HSE12s predicts that trigonal Cr4Te8V (P-3m1) has a largest single-site spin moment (m_max) of 3.505 μ_B. r²SCAN predicts that a film, in (11-20) orientation, of CrLiSe2 (~7 Å thick ({110} of the parent cubic lattice), outermost Li replaced by Na) has a largest single-site spin moment (m_max) of 3.124 μ_B. r2SCAN+D4 gives a (11-20)-oriented rhombohedral MgS2 surface (R-3m) (3.9-Å-thick slab) (remark: doubtful: it includes the strain energy of another functional's geometry) a surface formation energy of 0.62 J/m2. rVV10 predicts that the neutral I vacancy (VI) (site 1 of 2) in monoclinic BrI2NbO (C2) (pure-element reservoirs, 30-atom supercell) has a formation energy E_f of 1.88 eV. r²SCAN predicts that B at the N position (BN) (site 3 of 3) in trigonal CN5Ti6 (P-3m1) (1 out of 20) has a lattice parameter along the a axis of 3.011 angstrom, a c-axis length of 14.75 angstrom, a mean distance between the dopant and its 6 nearest neighbours of 2.134 angstrom and a relative change in volume per atom of 0.716 %. HISS gives tetragonal Al2Cr (I41/amd) a near-Fermi-level density of states (DOS, window half-width ≈ 0.4 eV) of 0.301 states/eV per atom, a near-EF spin polarization of -28.89 % and a largest single-site spin moment (m_max) of 3.664 μ_B. GGA-PBEsol predicts that a (010)-oriented orthorhombic CsH2O2P surface (Pnma) (9.9-Å-thick slab) has a CBM depth below vacuum of 0.80 eV. PET-MAD-S 1.6 (machine-learned potential) gives a (100)-oriented orthorhombic C2GeSi3 surface (Pmn21) (4.7-Å-thick slab) a surface formation energy of 1.97 J/m2. HSE12 predicts that the (10-11) surface of Ti6WO12 (R-3) (11.3 Å film) has a largest single-site spin moment (m_max) of 0.723 μ_B. GGA-PBEsol predicts that Au substituting for Mg in MgAl2GeO6 (C2/c) (1 in 4) has a total spin magnetic moment of the cell of 1 μ_B and a largest single-site spin moment (m_max) of 0.424 μ_B. vdW-DF3-opt2 gives a neutral P-on-In antisite (PIn) in orthorhombic AlGa2InP4 (Pmm2) (pure-element reservoirs, 32-atom supercell) a formation energy E_f of 2.05 eV. HSE predicts that tetragonal Al2SiTe (I-42d) has a c44 of 41.20 GPa, a ν_VRH of 0.262, an isotropic aggregate VP of 5.569 km/s, a shear sound speed (polycrystalline) of 3.161 km/s and a Debye characteristic temperature from elastic data of 351.8 K. r²SCAN gives orthorhombic Ga2O2ScY5 (Amm2) a cell volume per atom of 20.4 Å^3/atom. GGA-PBEsol predicts that V substituting for Zr in L12 ZrAl3 (Pm-3m) (1 in 8) has a near-Fermi-level density of states (DOS, window half-width ≈ 0.4 eV) of 0.495 states/eV per atom. PET-OMat-S (machine-learned potential) gives orthorhombic KLi2Sb (Pmmn) a B0 of 17 GPa. r2SCAN+D3(BJ)-ATM gives In at the Cd position (InCd) in α-CdCs2I4 (P21/m) (1 out of 4) a total spin magnetic moment of the cell of 1 μ_B and a largest single-site spin moment (m_max) of 0.286 μ_B.